Calculated properties

formula	symmetry	case	functional	remark	ρ_res [μΩ cm]	ρ_res/c (c = defect concentration) [μΩ cm per % of sites]
Mo (molybdenum)	Im-3m, cubic	boron atoms inserted at random interstitial positions, 3.0 defects per 100 lattice sites, static lattice, directionally averaged	LDA + Kubo-Greenwood on PBEsol geometries	not checked against measurements	16.1	5.4
Cu (copper)	Fm-3m, cubic	randomly distributed Al_Cu substitutional defects, 5.8 defects per 100 lattice sites, static lattice, directionally averaged	r2SCAN + Kubo-Greenwood on PBEsol geometries	not checked against measurements	5.2	0.90
Al (aluminum)	Fm-3m, cubic	hydrogen atoms inserted at random interstitial positions, 2.9 defects per 100 lattice sites, static lattice, directionally averaged	r2SCAN + Kubo-Greenwood on PBEsol geometries	not checked against measurements	2.6	0.90
TiAl	P4/mmm	randomly placed Al vacancies, 5.9 per 100 lattice sites, or 12% of the Al sites, atoms at rest, averaged over directions	LDA + Kubo-Greenwood on PBEsol geometries	not checked against measurements	41.9	7.1
TiSi2	Cmcm	randomly placed Si vacancies, 12.1 per 100 lattice sites, or 18% of the Si sites, atoms at rest, averaged over directions	LDA + Kubo-Greenwood on PBEsol geometries	not checked against measurements	168	14
WSi2 (tungsten disilicide)	I4/mmm, tetragonal	randomly distributed P_Si substitutional defects, Si-site fraction 5%, overall site fraction 3.2/100, no phonons, direction-averaged	PBEsol + Kubo-Greenwood	not checked against measurements; over 15% unsure, as the sampled cells differ; the extrapolation to zero broadening is over 20% unsure; the host has few or slow carriers, so it may be off severalfold	12.3	3.9
TiN	Fm-3m	randomly placed Cl atoms on N sites, 2.9 per 100 lattice sites, or 6% of the N sites, atoms at rest, averaged over directions	r2SCAN + Kubo-Greenwood on PBEsol geometries	not checked against measurements	30.5	11
NiAl (nickel monoaluminide)	Pm-3m, cubic	hydrogen atoms inserted at random interstitial positions, 11.8 defects per 100 lattice sites, static lattice, directionally averaged	r2SCAN + Kubo-Greenwood on PBEsol geometries	not checked against measurements	15.7	1.3
W2N	I41/amd	randomly placed W vacancies, 12.0 per 100 lattice sites, or 18% of the W sites, atoms at rest, averaged over directions	PBEsol + Kubo-Greenwood	not checked against measurements	189	16
Al8Mo3	C2/m, monoclinic	random vacancies on the Al sublattice, Al-site fraction 8%, overall site fraction 6.1/100, no phonons, direction-averaged	LDA + Kubo-Greenwood on PBEsol geometries	not checked against measurements; unreliable and perhaps mostly an artifact, as the method gives even the perfect crystal a sizable resistivity; the host has few or slow carriers, so it may be off severalfold	790	130
Ir (iridium)	Fm-3m, cubic	boron atoms inserted at random interstitial positions, 2.9 defects per 100 lattice sites, static lattice, directionally averaged	LDA + Kubo-Greenwood on PBEsol geometries	not checked against measurements; spin-orbit coupling, which is left out, would probably raise it	5.3	1.8
TaC	Fm-3m	randomly placed Cl atoms on C sites, 2.9 per 100 lattice sites, or 6% of the C sites, atoms at rest, averaged over directions	r2SCAN + Kubo-Greenwood on PBEsol geometries	not checked against measurements	43.6	15